DFT results

## 2×2-reconstructed InN(0001) with N adatoms and H termination outside the reaction site, reaction C2H5* → C2H5(g) (desorption of a radical) at a surface N adatom, H adsorbed on a neighbouring In atom, 1.30 nm² slab cell
r²SCAN+rVV10 results
N-C bond length before breaking: 1.46 Å

## wurtzite AlN, substitutional C on the N site complexed with substitutional Ga on the Al site, charge 0, spin 1/2, about C1 symmetry, nucleus: Al with 3 N at 1.88 to 1.91 Å and 1 C at 1.94 Å, 1.94 Å from the atom with the most spin
hybrid DFT (HSE06) results
quadrupole coupling constant C<sub>Q</sub>(²⁷Al): 4.22 MHz
nuclear quadrupole coupling asymmetry η: 0.78
net spin within the atom's Voronoi cell: 0.011 electrons
s contribution to the site's PAW-sphere spin magnetisation: -0.002 electrons
integrated p spin density inside the atomic PAW sphere: 0.001 electrons
d-orbital spin population in the atom's PAW sphere: 0.005 electrons

## MoO<sub>2</sub>Cl<sub>2</sub> on As-S-dimer-terminated GaAs(100) with (2×2) periodicity, adsorbed without dissociation, 0.78/nm²
r²SCAN+rVV10 results
deformation energy of the surface: 0.19 eV
adsorbate distortion energy: 0.81 eV
E<sub>int</sub> between the deformed adsorbate and surface: -1.77 eV
ΔE<sub>c</sub>,nl on adsorption (nonlocal dispersion term): -0.33 eV
zero-point energy change upon adsorption (ΔZPE): 0.01 eV
highest harmonic wavenumber of the adsorbate: 1006 cm-1

## the gas-phase protolysis NiCp2 + HBr → NiCpBr + CpH
PBE0-D3(BJ)//ωB97X-D3(BJ) results
remark: the same calculation in ωB97M-V missed its lab check on activation energies; part of the path wasn't followed, so the barrier may be higher
ΔH‡(298 K) relative to separated reactants on the triplet surface: 45.8 kJ mol⁻¹

## the reaction O3* → O2* + O* on Rh(211) precovered with 1.7 hfac per nm², 1.78 nm² cell, hfac: hexafluoroacetylacetonate
RPBE//rev-vdW-DF2 results
remark: the layer has a lower arrangement that the search missed; the search may have missed a lower arrangement of the layer
reverse barrier referenced to the products adsorbed separately: 2.40 eV
saddle-point energy with respect to the gaseous reactant: -2.30 eV

## MgO [Fm-3m], B on Mg's site next to B on Mg's site, charge +1, spin 1/2, about C2 symmetry, nucleus: B with 3 O at 1.43 to 1.49 Å, 1 B at 1.82 Å and 3 Mg at 2.43 to 2.44 Å, part of the defect and with the most spin, mean of 2 alike
hybrid DFT (HSE06) results
remark: this charge is never the stable one; in a test radical the isotropic part was over 25% off the all-electron value
A(¹¹B) principal value (smallest in magnitude): 150 MHz
intermediate-magnitude principal value of A(¹¹B): 150 MHz
largest-magnitude principal value of A(¹¹B): 235 MHz
core-polarization correction to the ¹¹B Fermi-contact hyperfine coupling: -27.2 MHz

## gadolinium- and fluorine-doped tetragonal HfO<sub>2</sub> (space group P42/nmc) with Gd on 12.5% of the cation sites and F on 6.25% of the anion sites, σ = 0, single SQS configuration, Hf<sub>28</sub>Gd<sub>4</sub>O<sub>60</sub>F<sub>4</sub>
r²SCAN+rVV10 results
remark: the tetragonal cell is distorted, and is tetragonal only on average
density ρ: 10.138 g cm⁻³
ω<sub>eff</sub> of the polar phonons: 215 cm-1

## In-Zn-O in the amorphous phase (In:Zn at. ratio 1:2), Zn atom (with a share of the trapped electrons; neighbours O at 1.98, 2.00 and 2.01 Å; nearest metal In at 2.58 Å; 1.82 Å from the defect) at an O vacancy (charge 0; the missing O was bonded to 2 In and 2 Zn; nearest metals In at 1.8 Å, Zn at 1.8 Å, Zn at 2.5 Å, In at 2.7 Å and Zn at 3.1 Å)
r²SCAN ΔSCF results
remark: not checked against measurements; a learned potential made the glass
core-electron binding energy shift ΔCEBE of Zn 2p from the Zn mean in the defect-free film: 0.12 eV

## gas-phase abstraction Cu(P(CH3)3)(acac) + OH → Cu(CH3C(O)CHC(CH2)O)(P(CH3)3) + H2O, acac: acetylacetonate
ωB97X-D3(BJ) results
bond length r(C–H) (reactant 1, reacting bond): 1.10 Å
MBO(C–H) for the reacting bond in the first reactant: 0.96
Cu Hirshfeld charge (first reactant): 0.29 e
C Hirshfeld charge (reaction site, first reactant): -0.12 e

## H<sub>3</sub>PO<sub>4</sub> + Si(OH)<sub>3</sub>(NHSiF<sub>3</sub>) reaction leading to Si(OH)<sub>3</sub>(NH<sub>2</sub>) + SiF<sub>3</sub>(OP(O)(OH)<sub>2</sub>) in an aqueous medium, non-ionized species at 1 mol·L⁻¹ in pure water, solvent not modeled explicitly
ωB97M-V/C-PCM//B3LYP-D4 results
remark: checked against only a few measurements
Gibbs free energy change for the reaction at 25 °C: -9.8 kJ mol⁻¹

## bilayer of GaSe-type GaInTe2 (Te-Ga-In-Te from the bottom) in AbbA AbbA stacking, stacking listed bottom to top, anions in uppercase
rev-vdW-DF2 results
remark: not checked against measurements
out-of-plane potential difference (top minus bottom, in vacuum): -131.1 mV

## monoclinic B<sub>4</sub>C [Cm], substitutional Se on the C site, lattice site of multiplicity 2 and Wyckoff letter a, bonded to 6 B, bond lengths averaging 1.74 Å
DD-RSH-CAM results
nearest-neighbour distance d<sub>NN</sub> of Se (neighbour: B), charge +2: 1.89 Å
Se dopant offset from the lattice site at q = +2: 0.16 Å
nearest-neighbour distance d<sub>NN</sub> of Se (neighbour: B), charge 0: 1.87 Å
Se dopant offset from the lattice site at q = 0: 0.57 Å
nearest-neighbour distance d<sub>NN</sub> of Se (neighbour: B), charge -2: 1.91 Å
Se dopant offset from the lattice site at q = -2: 0.77 Å

## amorphous indium gallium zinc oxide with an atomic ratio of In:Ga:Zn = 2:1:1, O atom (bonded to 4 In; 3.51 Å from the defect) at an O vacancy (charge +2; the missing O was bonded to 1 In and 2 Ga; nearest metals Ga at 1.7 Å, Ga at 2.2 Å, In at 2.3 Å, Zn at 3.1 Å and In at 3.3 Å)
DFT (r2SCAN) results
remark: not checked against measurements; a learned potential made the glass; includes a lasting rearrangement of the glass; without the cell's charged background, about 0.2 eV higher per unit of positive charge; with the core hole its sign may differ
ΔE<sub>B</sub>(O 1s, initial state) with respect to the pristine-film O average: 0.18 eV
initial-state O 1s core-level binding energy shift relative to the same atom in the defect-free structure: -0.11 eV

## V_O close to the interface of SiO<sub>2</sub> with unstrained Si<sub>0.25</sub>Ge<sub>0.75</sub>(001), 0.1 Å into the Si0.25Ge0.75 from interface 1, total charge 0, reaction: Si-Si + HF → Si-F + H-Si
r²SCAN+rVV10 results
remark: one path at one site in one model; an end point may not be fully relaxed; the path dips below its start; the path dips below its end; not checked against measurements
energy change of the reaction (products minus reactants): 0.01 eV

## the gas-phase ion-pair formation e⁻ + PdCp2 → PdCp⁺ + Cp⁻ + e⁻
ωB97M-V//ωB97X-D3(BJ) results
remark: not checked against measurements; a ground state's spin is unsure
thermodynamic threshold energy at 0 K: 7.51 eV

## reactant complex of the gas-phase oxidative addition RhCp(CO) + HF → RhHCpF(CO), singlet spin state
PBE0-D3(BJ)//ωB97X-D3(BJ) results
remark: not checked against measurements
enthalpy relative to the separated reactants at 298 K: -29.1 kJ mol⁻¹

## In-Ga-O in the amorphous phase (In:Ga at. ratio 2:1), hydroxyl's H at interstitial H (charge +1)
LAK on r²SCAN geometries results
remark: such values missed their lab check, which had only other elements; a learned potential made the glass; some sites include a lasting rearrangement of the glass
mean abs(C_Q) for ²H over 33 sites: 0.223 MHz
minimum magnitude of the ²H quadrupolar coupling constant C_Q over 33 sites: 0.137 MHz
max abs(C_Q) for ²H over 33 sites: 0.290 MHz
spread (1 s.d.) in the absolute value of the nuclear quadrupole coupling constant C_Q of ²H among 33 sites: 0.046 MHz
⟨abs(C_Q)⟩ of ²H over 7 sites whose O is bonded to 2 In: 0.265 MHz
mean magnitude of the ²H quadrupolar coupling constant C_Q over the 4 sites whose O is bonded to 2 In and 1 Ga: 0.253 MHz

## amorphous indium gallium zinc oxide with an atomic ratio of In:Ga:Zn = 3:1:1, Ga atom (bonded to 4 O; 3.92 Å from the defect) at an O vacancy (charge 0; the missing O was bonded to 4 In; nearest metals In at 1.8 Å, In at 2.1 Å, In at 2.4 Å, In at 2.6 Å and In at 3.8 Å)
DFT (r2SCAN) results
remark: such values missed their lab check; a learned potential made the glass; the sign means little, as η is near 1
NQCC C_Q for Ga-71: -22.6 MHz
asymmetry parameter of the nuclear quadrupole interaction: 1

## an O vacancy with 2 N in place of 2 O beside it near the interface of amorphous SiO2 on amorphous InGaZnO4 (model 2), 0.5 Å into the amorphous InGaZnO4 from interface 2
HISS results
remark: one site in one model; a metastable level in HSE06; the glass itself may hold the carrier; involves a charge at which two N have bonded as N2 or its anion; a nearby site is lower; a lower state of another sort isn't counted; the defect moves or rebonds away from this site; includes a wider rearrangement of the stack; an unsure charge correction; the same calculation in HSE06 missed its lab check
thermodynamic charge-state transition energy (+3/+2) measured from the valence band top of amorphous InGaZnO<sub>4</sub>: 2.67 eV

## cubic MgZn<sub>3</sub>Se<sub>4</sub> [P-43m], substitutional Re on the Mg site, ordered alloy, Δμ_Re = 0 eV and Δμ_Mg = 0 eV relative to the elemental phases
r²SCAN with HSE06 band edges results
remark: not checked against measurements
formation energy (charge +2, Fermi level at VBM): 3.27 eV
formation energy (charge +1, Fermi level at VBM): 4.06 eV
formation energy (charge 0, Fermi level at VBM): 5.92 eV
formation energy (charge -1, Fermi level at VBM): 8.67 eV
formation energy (charge -2, Fermi level at VBM): 12.05 eV
defect formation energy at mid-gap: 5.38 eV

## amorphous indium gallium zinc oxide with an atomic ratio of In:Ga:Zn = 10:1:1, O atom (bonded to 3 In and 1 Ga; 2.51 Å from the defect) at an O vacancy with one H 2.5 Å away (charge -1; as H on metal; the missing O was bonded to 2 In and 1 Ga; the metals nearest to the vacant site are In at 1.4 Å, Ga at 1.6 Å, In at 2.2 Å, In at 3.2 Å and In at 3.5 Å)
DFT (r2SCAN) results
remark: not checked against measurements; a learned potential made the glass; metals trap two of the electrons, and in HSE06 such forms are almost never as stable as charge +1; without the cell's charged background, about 0.2 eV higher per unit of positive charge; with the core hole its sign may differ
ΔE<sub>B</sub>(O 1s, initial state) with respect to the pristine-film O average: 0.62 eV
initial-state O 1s core-level binding energy shift relative to the same atom in the defect-free structure: 0.33 eV

## tetragonal LaSi<sub>2</sub> [I4<sub>1</sub>/amd], random distribution of Si on the La sublattice, 6.2 defects per 100 lattice sites, i.e. 19% of the La sublattice
DFT (PBEsol) results
remark: many defects may have changed form on relaxing; not fully relaxed
root mean square deviation (RMSD) of atomic positions from the lattice sites: 0.36 Å
maximum principal strain relative to the perfect crystal at equal volume, in any cell, ±2 percentage points: 1.2 %

## theta-Al2O3 [C2/m], Hf on Al's site next to interstitial H, charge -1, Cs symmetry, local vibrational mode: the 3rd highest of 3
DFT (r2SCAN) results
mode kinetic energy fraction on the defect H: 0.97

## cubic Y<sub>2</sub>O<sub>3</sub>, substitutional Ca on the Y site, charge 0, spin 1/2, on the Y site with 6 O at a mean 2.28 Å, about C1 symmetry, nucleus: O with 4 Y at 2.25 to 2.33 Å, 2.84 Å from the atom with the most spin
hybrid DFT (HSE06) results
remark: a lower, rearranged state exists
¹⁷O A-tensor eigenvalue of smallest magnitude: 2.98 MHz
intermediate-magnitude principal value of the ¹⁷O hyperfine tensor: 3.06 MHz
largest-magnitude principal value of the ¹⁷O hyperfine tensor: -27.1 MHz
core-polarisation term of the isotropic ¹⁷O HFCC: 8.53 MHz

## hexagonal TaN [P-6m2], Cd diffusing interstitially
DFT (r2SCAN) results
Bader atomic charge of cadmium in the transition-state configuration: 0.07 e
magnetic moment of Cd at the transition state: 0.02 μB
relaxation volume ΔV<sub>rel</sub> at the transition state: 27.1 Å³
minimum Cd-N distance at the transition state: 1.95 Å
minimum Cd-Ta distance at the transition state: 2.36 Å

## Mo(111) with one top-layer Mo atom replaced by Zr
rev-vdW-DF2 results
height h of Zr above the top atoms of the bare surface: 0.31 Å
Zr displacement from the ideal lattice site: 0.31 Å
Zr–Mo nearest-neighbour distance: 2.76 Å
atoms-in-molecules (AIM) charge of zirconium: 0.88 e
maximum relaxation distance of any host atom: 0.05 Å

## 2H-WSe<sub>2</sub>, substitutional Mo on the W site complexed with substitutional P on the Se site, 2H polytype, at the measured lattice, charge -1, Cs symmetry, local vibrational mode: the 2nd highest of 4
hybrid DFT (HSE06) results
harmonic frequency ω: 348 cm-1

## Ti<sub>3</sub>AlC(001)/m-HfO<sub>2</sub>(001)/Ti<sub>3</sub>AlC(001) stack, Ti atom (bonded to 1 N at 2.08 Å, 1 O at 2.47 Å and 4 Al at 2.73 to 3.03 Å; bonded to the added N; in the electrode's outer plane) at N on C's site (2.1 Å into the electrode from the electrode's outer plane) in a stack
r²SCAN ΔSCF results
remark: atoms' shifts narrowly missed their lab check; one small model of the interface; the stack's own moments are left out
defect-induced shift in the Ti 2p binding energy of the same atom: -0.12 eV

## Ni interstitial in a-LaAlO<sub>3</sub>, midgap Fermi level
r²SCAN+rVV10 on r²SCAN geometries results
remark: not checked against measurements; a learned potential made the glass
ground-state charge state: 2 e

## Al(100) without adsorbates, one impact of a neutral 50 eV Ar atom, at normal incidence, aiming point 0.1 Å from the highest Al atom, line of incidence 0.10 Å from surface Al and 1.90 Å from Al at a depth of 2.1 Å, substrate at 0 K, depths relative to the highest substrate atom, positive into the substrate
r²SCAN molecular dynamics results
remark: one trajectory, not a mean
shortest projectile–atom distance in the 31.5 fs snapshot: 2.77 Å
shortest projectile–atom distance in the 61 fs snapshot: 2.82 Å
shortest projectile–atom distance in the 146.3 fs snapshot: 3.15 Å
shortest projectile–atom distance in the 196.9 fs snapshot: 3.14 Å
shortest projectile–atom distance in the 215.8 fs snapshot: 3.36 Å
shortest projectile–atom distance in the 253.5 fs snapshot: 4.11 Å

## bilayer of GaSe-type GaInSe2 (Se-In-Ga-Se from the bottom) on GaSe-type GaInSe2 (Se-Ga-In-Se from the bottom) with its upper layer shifted 1/6 of the cell's long diagonal from AbbA AbbA stacking, sites lettered from the bottom, anions in capitals, AbbA BccB is at 1/3
r²SCAN+rVV10 results
remark: not checked against measurements
energy referenced to the AbbA BccB configuration: 44.56 meV per unit cell
d<sub>int</sub> (distance between the layers' facing atomic planes): 3.565 Å
out-of-plane potential difference (top minus bottom, in vacuum): 0.2 mV

## joint attack of H<sub>3</sub>PO<sub>4</sub> and H<sub>3</sub>O⁺ in water cleaving the Si-O bond in Si(CH<sub>3</sub>)<sub>3</sub>-OSi(OH)<sub>3</sub>, a cluster representing a silylated oxide or low-k film, with 3 extra waters treated explicitly, 1 mol L⁻¹ preassembled etchant, direct pathway involving no adduct
LC-ωPBE-D3(BJ)/SMD//B3LYP-D4 results
remark: this method missed its lab check; the change with temperature is unreliable
log10 of the pseudo-first-order Eyring rate constant per bond in s⁻¹ at 80 °C and 1 mol/L preassociated etchant: -4.5
log10 of the pseudo-first-order Eyring rate constant per bond in s⁻¹ at 160 °C and 1 mol/L preassociated etchant: -3.2